Simulation summary

At the PBE0-D3(BJ)/SMD//B3LYP-D4 level, cleavage of the Si–C bond in Si(OH)₃-CH₃, a molecular model of low-k organosilicate glass, by the OH⁻ ion in water (6 further explicit waters, etchant at 1 mol/L, associative path) (remark: this method missed its lab check) shows a reactant-complex free energy at 25 °C, referenced to the free reactants of -14.7 kJ mol⁻¹, a Gibbs energy of activation for TS1 measured from the separated reactants (Si-O formation and H transfer, 25 °C) of 58.8 kJ mol⁻¹, a Gibbs free energy change for forming the intermediate adduct from the separated reactants at 25 °C of 37.0 kJ mol⁻¹, a free energy of the second transition state (Si–C bond breaking and hydrogen transfer) relative to the isolated reactants at 25 °C of 128.7 kJ mol⁻¹ and a Gibbs free energy of the product complex relative to the separated reactants at 25 °C of -96.6 kJ mol⁻¹.
At the r2SCAN-D4/SMD//B3LYP-D4 level, the aqueous oxidation of the Si-As bond of SiH2(OH)-AsH2 (a cluster model of arsenic-doped silicon) by H2O2 with F⁻ (3 further explicit waters, etchant at 1 mol/L, its parts already together, multistep oxidation) (remark: this method missed its lab check) shows a reactant-complex free energy at 25 °C, referenced to the free reactants of 8.1 kJ mol⁻¹, a Gibbs energy of activation Δ‡G for TS1 measured from the isolated reactants (formation of the Si-F bond, 25 °C) of 40.3 kJ mol⁻¹, a ΔG of the first intermediate (adduct) vs. separated reactants at 25 °C of 16.7 kJ mol⁻¹, a ΔG(isolated reactants → transition state 2) for cleavage of the Si–As bond at 25 °C of 21.5 kJ mol⁻¹, a Gibbs free energy change at 25 °C from the separated reactants to the second intermediate, with the bond broken and a new group bonded to the central atom of 11.9 kJ mol⁻¹ and a Gibbs energy of the third transition state relative to the separated reactants (As-O forms, O-O breaks and 2 H transfers, 25 °C) of 29.3 kJ/mol.
At the PBE0-D3(BJ)/SMD//B3LYP-D4 level, the aqueous cleavage of the Si-O bond of Si(OH)3-OSi(CH3)3 (a cluster model of a silylated oxide or low-k film) by H3PO4 (3 further explicit waters, etchant at 1 mol/L, associative path) (remark: this method missed its lab check) shows a reactant-complex free energy at 25 °C, referenced to the free reactants of 9.4 kJ mol⁻¹, a ΔG of the first intermediate (adduct) vs. separated reactants at 25 °C of 59.9 kJ mol⁻¹, a G_rel of the 2nd TS (H transfer, 25 °C, reference: reactants at infinite separation) of 66.7 kJ mol⁻¹, a Gibbs free energy of the second intermediate (adduct) relative to the separated reactants at 25 °C of 52.3 kJ mol⁻¹, a Gibbs free energy of TS3 (H transfer) relative to the separated reactants at 25 °C of 70.8 kJ mol⁻¹ and a ΔG(INT3, adduct) vs. separated reactants at 25 °C of 71.6 kJ mol⁻¹.
According to r2SCAN-D4/SMD//B3LYP-D4, the aqueous cleavage of the Si-O bond of Si(CH3)(OH)2-OSi(OH)3 (a cluster model of a low-k organosilicate) by OH⁻ with N(CH3)4⁺ (3 further explicit waters, etchant at 1 mol/L, its parts already together, associative path) (remark: this method missed its lab check) has a reactant-complex free energy at 25 °C, referenced to the free reactants of -38.0 kJ mol⁻¹, a Gibbs energy of activation Δ‡G for TS1 measured from the isolated reactants (formation of the Si-O bond, 25 °C) of 23.5 kJ mol⁻¹, a Gibbs free energy change for forming the intermediate adduct from the separated reactants at 25 °C of 11.6 kJ mol⁻¹, a ΔG(isolated reactants → transition state 2) for cleavage of the Si–O bond at 25 °C of 36.1 kJ mol⁻¹ and a Gibbs free energy of the product complex relative to the separated reactants at 25 °C of -26.8 kJ mol⁻¹.
According to PBE0-D3(BJ)/SMD//B3LYP-D4, the SiH₃-SiH₃ silicon cluster model with its Si-Si bond oxidized by H₂O₂ in aqueous solution (2 further explicit waters, etchant at 1 mol/L, multistep oxidation) (remark: this method missed its lab check) has a reactant-complex free energy at 25 °C, referenced to the free reactants of 28.2 kJ mol⁻¹, a Gibbs energy of activation Δ‡G for TS1 measured from the isolated reactants (formation of the Si-O bond, 25 °C) of 120.4 kJ mol⁻¹, a G(intermediate) − G(separated reactants) with the bond still intact at 25 °C of 111.4 kJ mol⁻¹, a ΔG(isolated reactants → TS2) at 25 °C (Si-O forms while Si-Si and O-O break in TS2) of 111.8 kJ mol⁻¹ and a Gibbs free energy of the product complex relative to the separated reactants at 25 °C of -453.0 kJ mol⁻¹.
According to ωB97M-V/SMD//B3LYP-D4, the aqueous oxidation of the Si-Ge bond of Si(GeH3)(OH)2-GeH3 (a cluster model of SiGe) by HO2⁻ (4 further explicit waters, etchant at 1 mol/L, multistep oxidation) (remark: this method missed its lab check) has a reactant-complex free energy at 25 °C, referenced to the free reactants of -15.8 kJ mol⁻¹, a Gibbs energy of activation Δ‡G for TS1 measured from the isolated reactants (formation of the Si-O bond, 25 °C) of 18.2 kJ mol⁻¹, a Gibbs free energy change for forming the intermediate adduct from the separated reactants at 25 °C of -8.1 kJ mol⁻¹, a ΔG(isolated reactants → TS2) at 25 °C (Ge-O formation, Si-Ge and O-O cleavage and H transfer in TS2) of 19.3 kJ mol⁻¹ and a Gibbs free energy of the product complex relative to the separated reactants at 25 °C of -485.8 kJ mol⁻¹.
At the ωB97M-V/SMD//B3LYP-D4 level, the oxidation of the Si–Ge bond in SiGe (modeled by the cluster SiH₂(OH)-GeH₃) by H₂O₂ combined with HF in aqueous solution (3 further explicit waters, etchant at 1 mol/L, its parts already together, multistep oxidation) (remark: this method missed its lab check) shows a reactant-complex free energy at 25 °C, referenced to the free reactants of 19.2 kJ mol⁻¹, a Gibbs free energy of the first transition state (Si-O bond formation and 5 H transfers) relative to the separated reactants at 25 °C of 62.0 kJ mol⁻¹, a Gibbs free energy change for forming the intermediate adduct from the separated reactants at 25 °C of 30.7 kJ mol⁻¹, a ΔG_rel(TS2) vs. separated reactants, Ge-O making, Si-Ge and O-O breaking, 3 H transfers, 25 °C of 89.0 kJ mol⁻¹ and a Gibbs free energy of the product complex relative to the separated reactants at 25 °C of -450.6 kJ mol⁻¹.
At the ωB97M-V/C-PCM//B3LYP-D4 level, H₃O⁺-assisted Si–O bond cleavage by H₃PO₄ in the low-k organosilicate cluster model Si(CH₃)₂(OH)-OSiH₃ in aqueous solution (3 further explicit waters, etchant at 1 mol/L, its parts already together, direct path with no adduct) (remark: this method missed its lab check) shows a reactant-complex free energy at 25 °C, referenced to the free reactants of 26.3 kJ mol⁻¹, a relative free energy of the TS (Si-O formation, Si-O cleavage and 2 H transfers, separated reactants = 0, 25 °C) of 88.5 kJ mol⁻¹ and a Gibbs free energy of the product complex relative to the separated reactants at 25 °C of 34.1 kJ mol⁻¹.